rev-vdW-DF2 predicts that ring opening of adsorbed cyclo[C(CHC)CHCHCHCH] to CHCHC(CHC)CHCH* on Co(0001) (remark: not checked against measurements) has a reaction energy at infinite separation of the adsorbed species of 0.28 eV.
DD-PBE0 on HSE06 geometries predicts that an interstitial Ru atom (Ru_i) in monoclinic hafnia (charge +3, spin 1/2, about Ci symmetry, nucleus: Hf with 7 O at 2.03 to 2.28 Å and 1 Ru at 2.58 Å, 2.58 Å from the atom with the most spin, mean of 2 alike) has a spin density integrated over the atom's Voronoi cell of -0.004 electrons.
optB88-vdW//rev-vdW-DF2 gives the reaction 3/2 NiAl(s) + Ni(CH2CHCH2)2(g) → 1/2 Ni5Al3(s) + 7/2 C(s) + 5/2 CH4(g) (remark: this method missed its lab check, putting depositions too far uphill) an electronic contribution to the reaction energy of -4.21 eV, a reaction free energy at 200 °C with each gas at 1 bar of -4.95 eV, a reaction free energy at 300 °C with each gas at 1 bar of -5.10 eV and a reaction free energy at 400 °C with each gas at 1 bar of -5.23 eV.
PBEsol predicts that polar o-Hf0.5Zr0.5O2 co-doped on the cation sublattice with Lu (6.25%) and Ta (6.25%) (fully relaxed (zero stress), one Hf14Zr14Lu2Ta2O64 SQS realization, single ferroelectric domain, Voigt axes 1 ∥ long lattice vector and 3 ∥ P counted from fluorite) (remark: not checked against measurements) has a d33 of -2.2 pm/V, a d31 of -2.8 pm/V, a d32 of -2.2 pm/V, a d15 of -2.8 pm/V, a d24 of 8.7 pm/V and a film piezoelectric modulus d33,f under substrate clamping, along c of -3.83 pm/V.
r²SCAN gives an O atom (bonded to 1 Ga and 3 Zn; to 1 Ga and 2 Zn without the defect; 3.31 Å from the defect) at an O vacancy (charge 0; the missing O was bonded to 1 Ga and 3 Zn; nearest metals Zn at 1.5 Å, Zn at 1.6 Å, Zn at 1.9 Å, Ga at 2.6 Å and Zn at 3.1 Å) in amorphous mixed oxide of indium, gallium and zinc in the atomic proportions 1:3:6 (remark: such values missed their lab check; a learned potential made the glass; includes a lasting rearrangement of the glass) an electric quadrupole coupling constant C_Q of the O-17 nucleus of 4.37 MHz and an EFG asymmetry parameter η of 0.50.
rev-vdW-DF2//r²SCAN+rVV10 predicts that the reaction P(SiH3)3(g) + Cl* → P(SiH3)2* + SiH3Cl(g) (exchange with a surface group; the two bonds swap partners) at a surface Ge atom next to Si on (2×1) phase of Cl-covered Si(001) (2.36 nm² surface cell) (remark: not checked against measurements) has an E_a from the adsorbed state of 0.93 eV, a ΔE‡ measured from the infinitely separated reactants of 0.61 eV and a reverse barrier from the adsorbed products of 0.56 eV.
r²SCAN gives the Σ11 (113)[1-10] symmetric tilt grain boundary in L12 Al3Sc a minimum Al–Al separation of 2.71 angstrom, a nearest-neighbour Al–Sc spacing (minimum) of 2.82 angstrom and a minimum Sc–Sc separation of 2.94 angstrom.
LDA gives wurtzite AlN doped with 33.3% Lu on the cation sites ((0001) thin film under -2% biaxial strain, one quasirandom Al32Lu16N48 supercell) (remark: not checked against measurements) a lattice parameter a of 3.224 angstrom and a unit-cell dimension along the c axis of 5.170 angstrom.
r²SCAN+rVV10 gives a lone tin adatom on monolayer MoS2 (remark: this method missed its lab check on barriers; functionals disagree on its spin) a hopping barrier along the easiest diffusion direction of 0.195 eV.
r²SCAN molecular dynamics gives one impact of a neutral 6.8 eV Xe atom on bare (111) face of Pt (incidence angle 45° from the surface normal, impact parameters 1.53 and 1.54 Å to two top-layer Pt atoms, slab at 0 K, depth measured from the topmost host atom, positive inward) (remark: one trajectory, not a mean) an instantaneous separation r between the projectile and its nearest neighbour at 1.3 fs of 4.46 angstrom, an instantaneous separation r between the projectile and its nearest neighbour at 24 fs of 4.01 angstrom, an instantaneous separation r between the projectile and its nearest neighbour at 44.4 fs of 3.68 angstrom, an instantaneous separation r between the projectile and its nearest neighbour at 64.9 fs of 3.28 angstrom, an instantaneous separation r between the projectile and its nearest neighbour at 85.6 fs of 2.73 angstrom and an instantaneous separation r between the projectile and its nearest neighbour at 107.6 fs of 2.29 angstrom.
rev-vdW-DF2 predicts that the band of the O-H stretch of hydrogen-bonded OH bonded to Si (the lower in wavenumber of 2 such; one mode per cell) at the reacting site before the step O-SiHCl2* + H2O → O-SiHCl(OH)* + HCl (earlier: SiHCl3 binds at O-H and loses Cl as HCl) on a-SiO2 surface at a coverage of 4.1 OH/nm² (cell area 1.5 nm²) (remark: not checked against measurements; one small patch, and a learned potential made the glass) has an infrared band strength per cell for out-of-plane polarisation of 0.0 km/mol.
r²SCAN with HSE06 band edges + a polaron self-interaction correction gives Li-site B (B_Li) in ferroelectric LN (space group R3c, rhombohedral) (remark: such peaks were too low in GaN) an emission maximum assuming radiative hole capture by a center of charge +1 of 3.38 eV.
transition-state theory on rev-vdW-DF2//r²SCAN+rVV10 gives the reaction Ru(EtCp)(dmpd) → Ru(EtCp)* + dmpd* (Ru(EtCp)(dmpd) = (2,4-dimethylpentadienyl)(ethylcyclopentadienyl)ruthenium) at a full inhibitor layer of butylphosphonic acid (bound by BuPO3H2 → PC4H10O3* + ½ H2; 5.6 per nm²), less one molecule per cell, on clean TiN(100) (supercell area 1.78 nm², p_gas = 10 Pa) (remark: not checked against measurements; a surface atom is drawn up, over an unknown barrier; from a constrained structure, not a true saddle; its electronic state is in doubt; the final products' energy is unknown; with estimated vibrations) a log10 of the net rate per site in s⁻¹ at 150 °C, ignoring competing reactions of -93.7, a log10 of the net rate per site in s⁻¹ at 250 °C, ignoring competing reactions of -76.1 and a log10 of the net rate per site in s⁻¹ at 350 °C, ignoring competing reactions of -64.1.
ωB97M-V/SMD//B3LYP-D4 with no outer waters predicts that aqueous-phase [Zn(C2H7NO)2(H2O)2]2+ (octahedral, singlet, ligand bound by 2 alcohol OH and 2 amine N, protonated at coordinated alcohol O ×2; ligand, in any protonation state: ethanolamine) has a q_IAO(Zn) of 1.53 e, a mean intrinsic atomic orbital charge per ethanolamine ligand of 0.17 e, an IAO group charge averaged over the water ligands of 0.06 e and a most positive IAO partial charge among the hydrogen atoms of 0.434 e.
HSE06 on r²SCAN+rVV10 geometries predicts that polar orthorhombic (Pca21) ZrO2 with Bi on 6.25% of the cation sites and compensating vacancies on 1.56% of the O sites (stress-free boundary conditions, one quasirandom Zr30Bi2O63 simulation cell, whole-cell polarization switching that swaps polar and spacer layers) has a theoretical band gap (at the transition state) of 3.95 eV.
CCSD(T)//ωB97X-D3(BJ) predicts that the gas-phase dissociative electron attachment e⁻ + SiH2ClI → SiH2Cl⁻ + I (remark: not checked against measurements) has a 0 K thermochemical threshold energy of 1.27 eV.
ωB97M-V//PBE0-D3(BJ) gives the gas-phase reaction AlMe2Cl + HF → AlMeFCl + CH4 a reaction enthalpy at 298 K of -179.6 kJ/mol, a ΔG (298 K, 1 bar) of -178 kJ/mol, a ΔG (500 K, 1 bar) of -177 kJ/mol and a ΔG (700 K, 1 bar) of -175 kJ/mol.
r²SCAN predicts that interstitial H diffusion in titanium aluminide (space group P4/mmm, tetragonal) (at the highest-energy saddle point for 3D diffusion, H coordinated by 2 Al and 1 Ti) (remark: run without spin, though r2SCAN would give the crystal moments; rough, from a coarse k-mesh) has a trace of the relaxation volume tensor of 3.4 Å^3.
DD-r²SCAN gives the Si self-interstitial (Si_i) in beta-silicon nitride (space group P6_3/m, hexagonal) (overall spin moment 1 μB when the defect charge is +3, 0 μB when it is +2, metastable arrangement when it is +2) a ΔQ (+3/+2) of 1.89 amu^½ Å and a largest shift in atomic position between the relaxed +3 and +2 charge states of 0.27 angstrom.
r²SCAN+rVV10 predicts that sphalerite-structure Al0.75Sc0.25N:Y (16.7 at.% of cations) (stress-free, Al28Sc12Y8N48 SQS supercell, one configuration) (remark: not checked against measurements) has a lattice parameter a of 4.632 angstrom.
r²SCAN predicts that the bound H–vacancy pair, with the vacancy on the O site, in ruthenium(IV) oxide (space group P4_2/mnm, tetragonal) (H with 3 Ru and 1 O neighbors) (remark: run without spin, though r2SCAN would give the crystal moments) has a QTAIM atomic charge q(H) of -0.37 e and a V_Bader(H) of 5.7 Å^3.
r²SCAN gives a Ga atom (with a share of the trapped electrons; neighbours O at 1.86, 1.92 and 1.94 Å; nearest metal In at 2.70 Å; 3.41 Å from the defect) at interstitial H (charge -1; as a hydroxyl; nearest metals Zn at 2.5 Å, Ga at 2.6 Å, In at 2.8 Å, In at 2.9 Å and In at 3.0 Å) in amorphous mixed oxide of indium, gallium and zinc in the atomic proportions 2:3:1 (remark: such values missed their lab check; a learned potential made the glass; metals trap two of the electrons, and in HSE06 such forms are almost never as stable as charge +1; includes a lasting rearrangement of the glass) a ⁷¹Ga C_Q of -17.6 MHz and an EFG asymmetry parameter η of 0.17.
r²SCAN predicts that Al-site Fe (Fe_Al) in alpha-aluminum oxide (space group R-3c, rhombohedral) (N↑ − N↓ equivalent to 4 μB at q = -1 and 3 μB at q = -2) (remark: such energies were too low in their lab check) has an E_opt (vertical), electron photoionization to the conduction band from charge -2 of 1.75 eV and a vertical optical emission energy, defect to valence band, charge -2 before capture of 5.40 eV.
PBEsol + Boltzmann transport with a constant relaxation time gives 1T-tantalum carbosulfide (r2SCAN lattice parameters and atomic positions) (remark: the same calculation in r2SCAN missed its lab check on Hall coefficients for a constant mean free path; without dispersion, so weakly bound layers or chains may lie too far apart; the mean Hall coefficient's sign depends on the scattering that is assumed; so anisotropic that a polycrystal's value can lie far from the mean; numerically unsure, as it hardly conducts in one direction) an ordinary low-field Hall coefficient R_H for B ∥ a at 295 K (negative for electrons) of -0.001 ×10⁻¹⁰ m³/C, a R_H (ordinary, B → 0, B ∥ c, T = 295 K, negative if electron-like) of -3.04 ×10⁻¹⁰ m³/C and a directional mean of the ordinary Hall coefficient for ω_cτ ≪ 1 at 295 K (R_H < 0 for electrons) of -1.02 ×10⁻¹⁰ m³/C.